Computed values

| Compound | System | Functional | Remark | Result |
|---|---|---|---|---|
| 3C-CSi | tellurium–vacancy pair moving on the silicon sublattice, path: the lowest for long-range travel, charge +1 | DFT-HSE06 | a rival form or path lies close; not checked against measurements | ΔP_min, lowest principal value of the transition-state elastic dipole tensor less the orientational average of the ground-state one (P > 0 for expansion) 6.8 eV; middle principal value of the elastic dipole difference between the transition state and the orientational average of the ground state, positive for expansion 22.2 eV; highest principal value of the activation elastic dipole tensor (saddle point minus orientation-averaged ground state, positive for expansion) 28.0 eV |
| SiH₂Cl₂* → SiHCl₂* + H* on Co/Si-terminated CoSi(100) with 2.6 acac per nm² | 1.56 nm² cell, acac: acetylacetonate | optB88-vdW//rev-vdW-DF2 | the same calculation in rev-vdW-DF2 missed its lab check on clean surfaces' barriers; it may split as it lands | barrier height from the adsorbed reactant to the transition state 0.37 eV |
| reaction Ru(cyclo[C(CHCH3)CHCHCHCH])* → Ru* + cyclo[C(CHCH3)CHCHCHCH]* on Ru/Si-terminated CsCl-type RuSi(110) precovered with 12.3 Si per nm² | 0.97 nm² cell | rev-vdW-DF2 | this method puts whole depositions too far uphill; the surface itself rearranges | reaction energy for separately adsorbed reactants and products -0.04 eV |
| gas-phase protolytic ligand exchange between HfCl₄ and (CH₃)₂NNH₂ forming Hf(CH₃N(CH₃)NH)Cl₃ and HCl | - | ωB97X-D3(BJ) | - | length of the newly formed Hf–N bond in the first product 2.00 angstrom; Hf-N Mayer BO (bond formed, product 1) 1.40; Hirshfeld charge of Hf in the first product 0.62 e; distance between the newly bonded H and Cl atoms in the second product 1.28 angstrom; H–Cl Mayer bond order in the second product (new bond) 0.99 |
| In₂O₃ with an amorphous structure | hydroxyl's O at interstitial H (charge +1) | r²SCAN with a full core hole | such values missed their lab check; a learned potential made the glass; some sites aren't minima in HSE06; some sites include a lasting rearrangement of the glass | O K-edge absorption centroid shift relative to the same atom without the defect, averaged over 29 sites 1.05 eV; ΔE_centroid (O K-edge XAS, same atom with defect minus without, min over 29 sites) 0.60 eV; ΔE_centroid (O K-edge XAS, same atom with defect minus without, max over 29 sites) 1.81 eV; spread (1 s.d.) of the shift in the centre of gravity of the O K-edge absorption among 29 sites 0.25 eV; site-matched ΔE_c of the O K edge relative to the pristine host, averaged over 6 sites bonded to 2 In 1.13 eV; site-matched ΔE_c of the O K edge relative to the pristine host, averaged over 22 sites bonded to 3 In 1.03 eV |
| monoclinic HfO₂(001) hydroxylated to 7.6 bridged OH groups/nm² | Hf atom (in C4H13HfN2O; bonded to 2 N and O, and to 3 O of the surface) of the adsorbed product of the step O-Hf(NMe2)3* + H2O → O-Hf(NMe2)2(OH)* + HNMe2 (earlier: Hf(NMe2)4 binds at O-H and loses NMe2 as HNMe2), coverage 0.95 per nm² | HSE06 ΔSCF on r²SCAN+rVV10 geometries | its lab check passed, but had no case like this; its calibration, in a metal, may not carry over; the product may have lower forms; less sure for a transition metal in a compound | binding energy E_b of the hafnium 4f7/2 level with respect to the vacuum level of the surface without adsorbates (calibrated to one measured line) 20.78 eV |
| Y-doped polar orthorhombic HfO₂ (Pca2₁) with Y on 12.5% of cation sites and charge-compensating vacancies on 3.12% of O sites | (001) film at -2% biaxial strain, one quasi-random Hf28Y4O62 cell, uniform polarization reversal with oxygen crossing the cation planes, through Pbcm | DFT-r2SCAN | the same calculation in r2SCAN+rVV10 missed its lab check; real films switch at far lower fields | E_c,int from the path's maximum slope, forward direction 22.6 MV/cm; intrinsic coercive field from the maximum slope of the switching path, backward 18.6 MV/cm |
| clean Ge(100)-p(2×2) with buckled dimers | C atom (bonded to 3 H and C; one of 2 alike) of intact adsorbed acetone, coverage 0.78 per nm² | HSE06 ΔSCF on r²SCAN+rVV10 geometries | - | binding energy E_b of the carbon 1s level with respect to the vacuum level of the surface without adsorbates (calibrated to one measured line) 289.07 eV |
| amorphous-phase Nb₂O₅ | reaction Nb-O + H2 → Nb-H + H-O of one molecule with one Nb-O bond, at one 1.88 Å bond picked for a low transition state and for a low product, with the attacked Nb bonded to 5 O, and the leaving O to 2 Nb at an angle of 99° to the bond, before the molecule comes | r²SCAN+rVV10 | a learned potential made the glass | Bader atomic charge Q of the attacked niobium centre 2.70 e; leaving O Bader charge -1.07 e |
| amorphous Si4O5N2 | reaction Si-N + H2 → Si-H + H-N of one molecule with one Si-N bond, at one 1.71 Å bond picked as typical, with the attacked Si bonded to 1 O and 3 N, and the leaving N to 3 Si at angles of 113° and 119° to the bond | r²SCAN+rVV10 | a learned potential made the glass; the attacked bond doesn't fully break | transition-state ΔZPE with respect to the free molecule and the bare glass 0.13 eV; ZPE-corrected minus uncorrected reaction energy (both measured from the free gas and the empty glass) 0.29 eV |
| the reaction SiH4* → SiH3* + H* on Si-terminated tetragonal MoSi2(112) precovered with 6.5 I per nm² | 1.24 nm² cell | r²SCAN+rVV10//rev-vdW-DF2 | the same calculation in rev-vdW-DF2 missed its lab check on clean surfaces' barriers; the layer has a lower arrangement that the search missed; the surface itself rearranges; it binds differently on the clean surface | ΔE_a,app (covered − clean), with gas-phase reference states 0.74 eV |
| aqueous [Cu(NH2OH)3(H2O)3]²⁺ | octahedral, doublet, ligand bound by 1 O on N and 2 amine N, protonated at O on N ×2 and amine N; ligand, in any protonation state: hydroxylamine | ωB97M-V/SMD//B3LYP-D4 with no outer waters | - | Wiberg bond order from Cu to the ligand's O on N 0.23; Cu-N(amine) bond order (Wiberg) 0.24; minimum Cu–water Wiberg bond order 0.05; maximum copper–water bond order (Wiberg) 0.15 |